Computed values

1. W-Mo-Al compound WMoAl₁₀ (P312), zinc replacing aluminum (ZnAl) (site 1 of 5), on 1 of 30 sublattice sites: DFT-PBEsol D(E) averaged from about 0.4 eV below to about 0.4 eV above EF 0.208 states/eV per atom
2. Ga₅N₂P₂Sb (Cm), neutral missing gallium atom (VGa) (site 3 of 5), supercell size: 30 atoms: DFT-PBEsol D(E) averaged from about 0.4 eV below to about 0.4 eV above EF 0.192 states/eV per atom
3. AlInNSb (P3m1): DFT-r2SCAN formation energy per atom -0.1 eV per atom
4. Cu₄Tl₃NaTe₂O₁₂ (C2/m), indium replacing thallium (InTl) (site 2 of 2), on 1 of 6 sublattice sites: DFT-HSE06 (remark: not the ground state) calculated width of the largest electronic gap close to EF 1.681 eV, calculated energy gap between occupied and unoccupied states 1.681 eV, total magnetic moment per cell 8 Bohr magnetons, highest spin moment of any atom 0.743 Bohr magnetons
5. U-Ir-Sn compound U₂Ir₂Sn (P4/mbm), (100) facet, 11.4-Å-thick slab: DFT-r2SCAN (remark: doubtful: it includes the strain energy of another functional's geometry) surface formation energy 1.6 J m⁻²
6. alpha-Ti₂O₃, iridium replacing titanium (IrTi), on 1 of 16 sublattice sites: r²SCAN+D3(BJ)-ATM substitution energy E_sub 7.2 eV
7. Nb-Ni compound NbNi (P4/mmm), (110) facet, 3.8-Å-thick slab: DFT-r2SCAN surface formation energy 2.3 J m⁻²
8. Y-Fe-In compound Y₆FeIn₂ (P6̄2m), gallium replacing indium (GaIn), on 1 of 6 sublattice sites: DFT-PBEsol (remark: doubtful: this method may have relaxed the cell to another structure than the given one) substitution energy E_sub -0.2 eV
9. InAuZrTe₃ (indium gold zirconium telluride), (010) film, ~8 Å thick, indexed on the ordered crystal's axes, outermost In replaced by Ag: DFT-r2SCAN D(E) averaged from about 0.2 eV below to about 0.2 eV above EF 0.245 states/eV per atom
10. VB3 (C2/m), neutral B vacancy (3-fold site), 24-atom cell: DFT-r2SCAN D(E) averaged from about 0.4 eV below to about 0.4 eV above EF 0.266 states/eV per atom
11. MgMn₂O₈ (magnesium manganese oxide), sheet: r²SCAN+rVV10 conduction band minimum below the vacuum level 6.6 eV
12. ScPoBr (Pmmn): r²SCAN+D3(BJ)-ATM formation energy per atom -1.6 eV per atom
13. Pt₅S₅Se₄Te (P3m1), neutral missing platinum atom (VPt) (site 5 of 5), supercell size: 45 atoms: r²SCAN+D3(BJ) D(E) averaged from about 0.4 eV below to about 0.4 eV above EF 0.288 states/eV per atom
14. Ga₂Ag₂Se₃Te (C2), phosphorus replacing selenium (PSe) (site 1 of 2), on 1 of 12 sublattice sites: DFT-HSE06 (remark: doubtful: a missing or small moment may come from starting with too little spin, or none) substitution energy E_sub 1.8 eV
15. CaPd6Cu6 (C2/m), neutral Cu vacancy (site 2 of 2), 26-atom cell: DFT-r2SCAN D(E) averaged from about 0.4 eV below to about 0.4 eV above EF 0.410 states/eV per atom
16. PdTl₂Cl₃Br (Amm2), selenium replacing bromine (SeBr), on 1 of 4 sublattice sites: DFT-r2SCAN (remark: doubtful: the run may have ended in a false, metastable or unconverged electronic or spin state) substitution energy E_sub 1.8 eV
17. scheelite-type HfGeO₄(101) surface, 4.4-Å-thick slab: vdW-DF3-opt1 conduction band minimum below the vacuum level 3.7 eV
18. MgPd₂As (magnesium palladium arsenide), (001) film, ~8 Å thick, indexed on the ordered crystal's axes: DFT-HSE06 calculated band-gap energy 0.0 eV
19. Fe-Co-Ga compound Fe₅Co₆Ga (Immm), (001) facet, 17.9-Å-thick slab: SevenNet-l3i5 (machine-learned potential) surface formation energy 2.3 J m⁻²
20. La₂Ni₃PtGe₄ (lanthanum nickel platinum germanide) (P4̄m2): DFT (LDA) D(E) averaged from about 0.4 eV below to about 0.4 eV above EF 0.628 states/eV per atom
21. Ti-Pt compound TiPt (P4/mmm), neutral oxygen interstitial defect (Oᵢ), supercell size: 32 atoms: DFT-HSE06 D(E) averaged from about 0.4 eV below to about 0.4 eV above EF 0.723 states/eV per atom
22. BaCaAu₂As₂ (barium calcium gold arsenide) (P3̄m1), neutral native barium interstitial (Baᵢ), 24-atom supercell, elemental reference states: vdW-DF3-opt1 (remark: doubtful: it includes the strain energy of another functional's geometry) formation enthalpy 1.9 eV
23. LiFePb₂O₆ (lithium iron lead oxide), (010) film, ~8 Å thick, indexed on the ordered crystal's axes, outermost Pb replaced by Hf: DFT-r2SCAN highest spin moment of any atom 3.370 Bohr magnetons
24. Pd₂NiPt₃Si₄ (palladium nickel platinum silicide) (Amm2): PET-OMat-S (machine-learned potential) mean atomic volume 14 Å3/atom